Simulation summary

crystal	space group	system	theory	remark	result	expt.
PtPd3Ni2Si3	Amm2	uniaxial [001] strain of +2%	PBEsol	-	cell length a 3.481 Å; unit cell dimension b 10.54 Å; unit-cell parameter c 6.398 Å; density 10.13 g/cm³; average nearest-neighbour interatomic distance 2.359 Å; shortest Pt nearest-neighbour distance 2.380 Å	-
fluorite CdF2	Fm-3m	at 4.5 GPa	r²SCAN	-	calculated VBM–CBM gap 3.85 eV	CdF2 (Fm-3m) at ambient pressure: band gap 8.0 eV (approximate)
ZnGa6SiN8	Pm	lattice fixed to that of ZnIn6SiN8	HSE06	doubtful: the step to a band edge, which was taken from another method's bands, may not hold here	calculated lowest direct bandgap 1.510 eV	-
Co2Pd	P-3m1	under biaxial strain of -2% in the (0001) plane	PBEsol	-	strain component in the direction normal to (0001) 1.361 %	-